{"formula": "tetragonal CoPt(100)/cubic Ag₂O(110) Schottky contact", "xc": "r2SCAN+rVV10 with HSE06 band edges", "remark": "this method failed a lab check: a barrier's change between two metals on one substrate", "electron barrier [eV]": 0.06, "hole barrier [eV]": 0.97}